Computed values

compound; case; theory; remark; result
amorphous SiO2 with 4.1 OH/nm²; acetic acid adsorbed, slab cell with a surface area of 1.45 nm²; r2SCAN+rVV10; "one patch of a glass that a learned potential made; the slab has a lower form"; "shortest distance from the molecule's O to the surface's H 1.74 Å; shortest distance from the molecule's H to the surface's O 1.82 Å; net Bader charge of the adsorbed molecule 0.03 e"
beta-Si3N4 (0001) with 6.0 OH and 6.0 NH groups per nm²; Mo(CO)6 adsorbed, slab cell with a surface area of 1.50 nm²; r2SCAN+rVV10; the slab has a lower form; "shortest distance from the molecule's O to the surface's H 2.43 Å; net Bader charge of the adsorbed molecule -0.01 e"
amorphous Al2O3 with 7.2 OH per nm²; "Mo(CO)6 adsorbed on a full inhibitor layer of (dimethylamino)trimethylsilane (bound by SiMe3(NMe2) + H* → SiC3H9* + C2H7N; 2.7 per nm²), 1.11 nm² cell"; r2SCAN+rVV10; "one patch of a glass that a learned potential made; the slab has a lower form"; "shortest distance from the molecule's O to the surface's H 2.19 Å; height of the precursor's Mo above the undisturbed layer's top heavy atom 1.5 Å; net Bader charge of the adsorbed molecule -0.03 e"